DFT results

| Crystal | System | Theory | d_min(N_ads-Cu_surf) [Å] | Maximum change in N–H bond length upon adsorption [Å] |
|---|---|---|---|---|
| NH2 on the bare copper (111) surface | adsorbed without dissociation, 1.14/nm² | r2SCAN+rVV10 | 1.96 | -0.011 |